Formula, Space group, System, Functional, Remark, Formation energy [eV]
ScPd14Ag, P4/mmm, "neutral Pd vacancy (site 5 of 5), 32-atom cell, from the pure elements", MACE-MPA-0 (machine-learned potential), -, 1.3
Ni4 Rh1 Sc1, "F-43m, #216", "neutral antisite Sc on the Rh sublattice, supercell size: 24 atoms, reference: pure elements", DFT-LDA, doubtful: it includes the strain energy of another functional's geometry, -2.3
In6 Ir1 Sr1, "Pmma, #51", "neutral Sr vacancy, supercell size: 32 atoms, reference: pure elements", DFT (r2SCAN), -, 2.2
ordered Sn₀.₅Ge₀.₅Se₀.₅Te₀.₅, "P3m1, #156", "neutral Te vacancy (site 1 of 3), supercell size: 48 atoms, reference: pure elements", DFT-LDA, -, 2.1
Pd3 Te10 Zr2, "P-1, #2", "neutral Te vacancy (site 5 of 5), supercell size: 30 atoms, reference: pure elements", MACE-MPA-0 (machine-learned potential), doubtful: it includes the strain energy of another functional's geometry, 1.0
Mg4RhAu2Ag, R-3m, "neutral Rh-on-Mg antisite (next to 3 Ag, 4 Au, 6 Mg and 1 Rh), 32-atom cell, from the pure elements", hybrid DFT (HSE06), doubtful: it includes the strain energy of another functional's geometry, 1.2
Mo2 Se2 Te4 W1, "P-6m2, #187", "neutral antisite Mo on the W sublattice, supercell size: 36 atoms, reference: pure elements", r2SCAN+rVV10, -, -0.5
ordered Cd₀.₈Hg₀.₂Se₀.₂Te₀.₈, "Cm, #8", "neutral antisite Hg on the Cd sublattice (next to 4 Te), supercell size: 30 atoms, reference: pure elements", DFT (PBEsol), -, 0.5
Ti6RuCu5, Cm, "neutral Ti vacancy (site 3 of 4), 36-atom cell, from the pure elements", DFT (r2SCAN), -, 3.2
ordered Rb₀.₅K₁.₅NaAs, "P3m1, #156", "neutral Na vacancy (site 1 of 2), supercell size: 32 atoms, reference: pure elements", DFT (r2SCAN), -, 1.3
Cu1 Mn1 Se2 Tl1, "I-4m2, #119", "neutral Se vacancy, supercell size: 25 atoms, reference: pure elements", DFT (r2SCAN), not the ground state, 3.1
Ge4 Se1 Sn2 Te5, "Pm, #6", "neutral Te vacancy (site 5 of 5), supercell size: 48 atoms, reference: pure elements", SCAN, doubtful: it includes the strain energy of another functional's geometry, 1.5
Cu2 In2 Ni1 Rh1 Zr2, "P-4m2, #115", "neutral antisite Ni on the Cu sublattice (site 1 of 2), supercell size: 32 atoms, reference: pure elements", OFR2, doubtful: it includes the strain energy of another functional's geometry, -0.3
Co1 P1 Rh1, "P4/nmm, #129", "neutral Co vacancy, supercell size: 24 atoms, reference: pure elements", hybrid DFT (HSE06), doubtful: it includes the strain energy of another functional's geometry, 0.4
Co7 Si6 Ti4, "Im-3m, #229", "neutral Si vacancy, supercell size: 34 atoms, reference: pure elements", DFT (r2SCAN), -, 3.3
As3 Mg1 Rh6 Si1, "P-6m2, #187", "neutral antisite Mg on the As sublattice, supercell size: 33 atoms, reference: pure elements", DFT (r2SCAN), -, 1.0
Cu3 Ti5, "P4/mmm, #123", "neutral antisite Ti on the Cu sublattice (site 2 of 2), 32-site supercell, μ_Cu at the Cu-rich limit", PET-OMat-S (machine-learned potential), -, 0.9
N2 O1 Ti6, "P-31m, #162", "neutral Ti vacancy, supercell size: 27 atoms, reference: pure elements", DFT (r2SCAN), -, 3.7
Hf2Zr2MoC5, R3m, "neutral C vacancy (site 1 of 5), 30-atom cell, from the pure elements", DFT (PBEsol), -, 0.9
Ba2 Hg1 S3, "Pnma, #62", "neutral S vacancy (site 3 of 3), supercell size: 48 atoms, reference: pure elements", SevenNet-0 (machine-learned potential), -, 1.4
Ag9BS6, P1, "neutral S vacancy (site 6 of 6), 32-atom cell, from the pure elements", hybrid DFT (HSE06), doubtful: it includes the strain energy of another functional's geometry, 1.3
Fe1 Ni2, "P-62m, #189", "neutral interstitial H atom, 27-site supercell, μ_Fe at the Fe-rich limit", BEEF-vdW, doubtful: it includes the strain energy of another functional's geometry, 0.4
Al4 Ga2 P3 Sb3, "P-4m2, #115", "neutral Al vacancy (site 2 of 2), supercell size: 24 atoms, reference: pure elements", DFT-LDA, doubtful: it includes the strain energy of another functional's geometry, 3.2
Al2 N3 Sc1, "P3m1, #156", "neutral N vacancy (site 4 of 6), supercell size: 48 atoms, reference: pure elements", DFT (PBEsol), -, 4.7
Mo2 Nb1 W5, "I4/mmm, #139", "neutral antisite Nb on the Mo sublattice, supercell size: 32 atoms, reference: pure elements", r2SCAN+SOC, doubtful: it includes the strain energy of another functional's geometry, -0.2
CaAg8Zn4, C2/m, "neutral Ca interstitial, 26-atom cell, from the pure elements", hybrid DFT (HSE06), doubtful: it includes the strain energy of another functional's geometry, 2.7
As1 Cu3 S4, "P-43m, #215", "neutral interstitial Cl atom, supercell size: 32 atoms, reference: pure elements", vdW-DF2, doubtful: it includes the strain energy of another functional's geometry, 2.5
Cd4 Mg3 S4 Se3, "P1, #1", "neutral S vacancy (next to 1 Cd and 3 Mg), supercell size: 28 atoms, reference: pure elements", DFT-LDA, doubtful: it includes the strain energy of another functional's geometry, 4.0
ordered In₀.₇₅Ga₀.₂₅As, "Pm, #6", "neutral In vacancy (site 1 of 3), supercell size: 32 atoms, reference: pure elements", vdW-DF2, doubtful: it includes the strain energy of another functional's geometry, 1.5
ordered InP₀.₅As₀.₂₅Sb₀.₂₅, "P3m1, #156", "neutral In vacancy (next to 3 P and 1 Sb), supercell size: 32 atoms, reference: pure elements", DFT (PBEsol), doubtful, 2.9
Al3 Mo1 Sc2, "R-3m, #166", "neutral antisite Mo on the Sc sublattice, supercell size: 24 atoms, reference: pure elements", MS-B86bl, doubtful: it includes the strain energy of another functional's geometry, 1.6
SrLa2AlO, P4/mmm, "neutral La vacancy, 30-atom cell, from the pure elements", hybrid DFT (HSE06), doubtful: it includes the strain energy of another functional's geometry, 0.9